Task: estimate the DFT-PBEsol result for post-perovskite PtCaO3 (temperature: 300).
Answer: lattice thermal conductivity in its best direction at 300 K by the Boltzmann equation in PBEsol 42.32 W/(m K), mean lattice thermal conductivity with one isotope of each element at 300 K by the Boltzmann equation in PBEsol 24.74 W/(m K), share of the heat-carrying phonons' scattering that is by four-phonon collisions at 300 K by the Boltzmann equation in PBEsol 5.3 %, free path beyond which half of the heat is carried at 300 K by the Boltzmann equation in PBEsol 44.5 nm, lattice thermal conductivity along a at 300 K by the Boltzmann equation in PBEsol 42.32 W/(m K) and lattice thermal conductivity along b at 300 K by the Boltzmann equation in PBEsol 10.83 W/(m K)

Q: What does DFT-PBEsol give for Hf6ON (space group R-3) (temperature: 300, grain: 20) (remark: without scattering by electrons; metallic, and in good metals electrons carry most of the heat; the lattice part leaves out scattering by electrons, so may be too high)?
A: The lattice thermal conductivity in its best direction at 300 K by the Boltzmann equation in PBEsol is 14.15 W/(m K), the mean lattice thermal conductivity with one isotope of each element at 300 K by the Boltzmann equation in PBEsol is 13.57 W/(m K), the lattice thermal conductivity along a at 300 K by the Boltzmann equation in PBEsol is 12.62 W/(m K), the lattice thermal conductivity along b at 300 K by the Boltzmann equation in PBEsol is 12.62 W/(m K) and the lattice thermal conductivity along c at 300 K by the Boltzmann equation in PBEsol is 14.15 W/(m K).

Q: What does DFT-PBEsol give for ordered Hg0.5Cd0.5S (space group P3m1) (temperature: 300, grain: 20)?
A: The lattice thermal conductivity in its best direction at 300 K by the Boltzmann equation in PBEsol is 2.78 W/(m K), the mean lattice thermal conductivity with one isotope of each element at 300 K by the Boltzmann equation in PBEsol is 2.56 W/(m K), the share of the heat-carrying phonons' scattering that is by four-phonon collisions at 300 K by the Boltzmann equation in PBEsol is 39.0 %, the free path beyond which half of the heat is carried at 300 K by the Boltzmann equation in PBEsol is 16.4 nm, the lattice thermal conductivity along a at 300 K by the Boltzmann equation in PBEsol is 2.78 W/(m K) and the lattice thermal conductivity along b at 300 K by the Boltzmann equation in PBEsol is 2.78 W/(m K).

Q: What does DFT-PBEsol give for AgAlTe2 (space group I-42d) (temperature: 300)?
A: The lattice thermal conductivity in its best direction at 300 K by the Boltzmann equation in PBEsol is 2.22 W/(m K), the mean lattice thermal conductivity with one isotope of each element at 300 K by the Boltzmann equation in PBEsol is 2.17 W/(m K), the share of the heat-carrying phonons' scattering that is by four-phonon collisions at 300 K by the Boltzmann equation in PBEsol is 25.0 %, the free path beyond which half of the heat is carried at 300 K by the Boltzmann equation in PBEsol is 87.1 nm, the lattice thermal conductivity along a at 300 K by the Boltzmann equation in PBEsol is 2.22 W/(m K) and the lattice thermal conductivity along b at 300 K by the Boltzmann equation in PBEsol is 2.22 W/(m K).

Q: What does DFT-PBEsol give for CdCuAgSiTe4 (space group I-4) (temperature: 300)?
A: The lattice thermal conductivity in its best direction at 300 K by the Boltzmann equation in PBEsol is 2.56 W/(m K), the mean lattice thermal conductivity with one isotope of each element at 300 K by the Boltzmann equation in PBEsol is 2.47 W/(m K), the share of the heat-carrying phonons' scattering that is by four-phonon collisions at 300 K by the Boltzmann equation in PBEsol is 20.7 %, the free path beyond which half of the heat is carried at 300 K by the Boltzmann equation in PBEsol is 109.9 nm, the lattice thermal conductivity along a at 300 K by the Boltzmann equation in PBEsol is 2.56 W/(m K) and the lattice thermal conductivity along b at 300 K by the Boltzmann equation in PBEsol is 2.56 W/(m K).

Task: estimate the DFT-PBEsol result for ordered In0.5Al0.5Sb (space group P-4m2) (temperature: 300).
Answer: lattice thermal conductivity in its best direction at 300 K by the Boltzmann equation in PBEsol 13.93 W/(m K), mean lattice thermal conductivity with one isotope of each element at 300 K by the Boltzmann equation in PBEsol 13.22 W/(m K), share of the heat-carrying phonons' scattering that is by four-phonon collisions at 300 K by the Boltzmann equation in PBEsol 19.6 %, free path beyond which half of the heat is carried at 300 K by the Boltzmann equation in PBEsol 304.9 nm, lattice thermal conductivity along a at 300 K by the Boltzmann equation in PBEsol 13.93 W/(m K) and lattice thermal conductivity along b at 300 K by the Boltzmann equation in PBEsol 13.93 W/(m K)

Q: What does DFT-PBEsol give for Na3InO3 (space group P-1) (temperature: 300)?
A: The lattice thermal conductivity in its best direction at 300 K by the Boltzmann equation in PBEsol is 2.93 W/(m K), the mean lattice thermal conductivity with one isotope of each element at 300 K by the Boltzmann equation in PBEsol is 2.29 W/(m K), the share of the heat-carrying phonons' scattering that is by four-phonon collisions at 300 K by the Boltzmann equation in PBEsol is 13.2 %, the free path beyond which half of the heat is carried at 300 K by the Boltzmann equation in PBEsol is 22.2 nm, the lattice thermal conductivity along a at 300 K by the Boltzmann equation in PBEsol is 1.92 W/(m K) and the lattice thermal conductivity along b at 300 K by the Boltzmann equation in PBEsol is 2.79 W/(m K).

Task: estimate the DFT-PBEsol result for GaAgTe2 (space group I-42d) (temperature: 300).
Answer: lattice thermal conductivity in its best direction at 300 K by the Boltzmann equation in PBEsol 2.48 W/(m K), mean lattice thermal conductivity with one isotope of each element at 300 K by the Boltzmann equation in PBEsol 2.49 W/(m K), share of the heat-carrying phonons' scattering that is by four-phonon collisions at 300 K by the Boltzmann equation in PBEsol 24.6 %, free path beyond which half of the heat is carried at 300 K by the Boltzmann equation in PBEsol 104.9 nm, lattice thermal conductivity along a at 300 K by the Boltzmann equation in PBEsol 2.47 W/(m K) and lattice thermal conductivity along b at 300 K by the Boltzmann equation in PBEsol 2.47 W/(m K)
Measurements on it find a thermal conductivity of 1 W/(m K) (chalcopyrite, 300 K).

Q: What does DFT-PBEsol give for ordered Mg0.5Hg0.5Te (space group I-42d) (temperature: 300)?
A: The lattice thermal conductivity in its best direction at 300 K by the Boltzmann equation in PBEsol is 0.93 W/(m K), the mean lattice thermal conductivity with one isotope of each element at 300 K by the Boltzmann equation in PBEsol is 0.92 W/(m K), the share of the heat-carrying phonons' scattering that is by four-phonon collisions at 300 K by the Boltzmann equation in PBEsol is 33.4 %, the free path beyond which half of the heat is carried at 300 K by the Boltzmann equation in PBEsol is 53.3 nm, the lattice thermal conductivity along a at 300 K by the Boltzmann equation in PBEsol is 0.91 W/(m K) and the lattice thermal conductivity along b at 300 K by the Boltzmann equation in PBEsol is 0.91 W/(m K).

Q: What does DFT-PBEsol give for kesterite-type ZnAg2GeS4 (temperature: 300)?
A: The lattice thermal conductivity in its best direction at 300 K by the Boltzmann equation in PBEsol is 1.06 W/(m K), the mean lattice thermal conductivity with one isotope of each element at 300 K by the Boltzmann equation in PBEsol is 1.01 W/(m K), the share of the heat-carrying phonons' scattering that is by four-phonon collisions at 300 K by the Boltzmann equation in PBEsol is 31.6 %, the free path beyond which half of the heat is carried at 300 K by the Boltzmann equation in PBEsol is 13.0 nm, the lattice thermal conductivity along a at 300 K by the Boltzmann equation in PBEsol is 1.06 W/(m K) and the lattice thermal conductivity along b at 300 K by the Boltzmann equation in PBEsol is 1.06 W/(m K).

Q: What does DFT-PBEsol give for Sc2TeS2 (space group Immm) (temperature: 300)?
A: The lattice thermal conductivity in its best direction at 300 K by the Boltzmann equation in PBEsol is 5.93 W/(m K), the mean lattice thermal conductivity with one isotope of each element at 300 K by the Boltzmann equation in PBEsol is 4.74 W/(m K), the share of the heat-carrying phonons' scattering that is by four-phonon collisions at 300 K by the Boltzmann equation in PBEsol is 24.6 %, the free path beyond which half of the heat is carried at 300 K by the Boltzmann equation in PBEsol is 17.4 nm, the lattice thermal conductivity along a at 300 K by the Boltzmann equation in PBEsol is 5.08 W/(m K) and the lattice thermal conductivity along b at 300 K by the Boltzmann equation in PBEsol is 5.93 W/(m K).

Q: What does DFT-PBEsol give for CrYB4 (space group Pbam) (temperature: 300) (remark: without scattering by spins)?
A: The lattice thermal conductivity in its best direction at 300 K by the Boltzmann equation in PBEsol is 59.28 W/(m K), the mean lattice thermal conductivity with one isotope of each element at 300 K by the Boltzmann equation in PBEsol is 58.90 W/(m K), the lattice thermal conductivity along a at 300 K by the Boltzmann equation in PBEsol is 57.89 W/(m K), the lattice thermal conductivity along b at 300 K by the Boltzmann equation in PBEsol is 53.94 W/(m K) and the lattice thermal conductivity along c at 300 K by the Boltzmann equation in PBEsol is 59.28 W/(m K).